First-principles data

formula  system  theory  remark  result
silicon (100)-(2×1) with a single hydrogen on each dimer atom  etch step I(g) → I (on its neighbour Si and a further Si), with the surface's Si-Si parted (the first reaction of I• near the Si-Si back bond of (*Si)2(*SiH)SiI), 1.18 nm² surface cell  r2SCAN+rVV10  the gas has taken charge in one state, which semilocal DFT tends to put too low; without the halogen atom's spin-orbit coupling  zero-point correction to the adsorption energy before reaction 0 eV
β-Si3N4(0001) surface with 6.0 NH2/nm² and 6.0 NH/nm²  reaction N-SiH2(NHtBu)* + H → N-SiH2* + tBuNH2 (ligand's removal by a hydrogen atom; following N-H* + SiH2(NHtBu)2 → N-SiH2(NHtBu)* + tBuNH2; the grafted Si is bonded to one NH of the surface), 1.50 nm² supercell  r2SCAN+rVV10  no other adsorption site was searched  zero-point energy correction to the adsorption energy before reaction 0.06 eV